product complex of the vapor-phase ligand redistribution AlF3 + BBr3 → AlBrF2 + BBr2F, singlet / PBE0-D3(BJ)//ωB97X-D3(BJ) (remark: not checked against measurements) / enthalpy at 298 K relative to the separated reactants -125.4 kJ/mol
product complex of the vapor-phase ligand redistribution WH(CH3)5 + BH3 → WH2(CH3)4 + BH2CH3, singlet / ωB97M-V//ωB97X-D3(BJ) (remark: not checked against measurements) / enthalpy at 298 K relative to the separated reactants -154.5 kJ/mol